First-principles data

With r2SCAN + spin-orbit coupling, we obtain for Sr3In2P4 (Pnnm) (remark: The undoped crystal's own electrons and holes change the coefficient by 10 μV/K or more up to 10¹⁸ per cm³ at 900 K, and the second set's often at heavier doping and lower temperature too. Those values hang on the gap, and on giving electrons and holes the same relaxation time. r2SCAN usually makes a gap too narrow. HSE06 gives these bands a gap of 1.33 eV) an electrical conductivity per relaxation time σ/τ of the undoped material at 600 K of 0.00020 ×10¹⁸ per Ω m s and an electrical conductivity per relaxation time σ/τ of the undoped material at 900 K of 0.011 ×10¹⁸ per Ω m s.
Calculations on SrMnGe (P4/nmm) with r2SCAN+rVV10 yield a vibrational free energy F$_{vib}$ at T = 50 K of 25 meV/atom, a vibrational free energy F$_{vib}$ at T = 100 K of 21 meV/atom, a vibrational free energy F$_{vib}$ at T = 200 K of 0.0 meV/atom, a vibrational free energy F$_{vib}$ at T = 298 K of -33 meV/atom, a vibrational free energy F$_{vib}$ at T = 600 K of -178 meV/atom and a vibrational free energy F$_{vib}$ at T = 1000 K of -430 meV/atom.